Q: What does PBEsol ΔSCF on r2SCAN+rVV10 geometries give for a C atom (bonded to 3 H and Pt; one of 3 alike) of intact adsorbed Pt(MeCp)Me3 on clean Ru(0001) (surface concentration Γ = 0.99 nm⁻²) (remark: its lab check passed, but had no case like this; partly dissociated, with a bond stretched by over 18%; at best metastable, as a reacted form is lower)?
A: The C 1s core-level binding energy relative to EF (calibrated against one experimental peak) is 283.33 eV.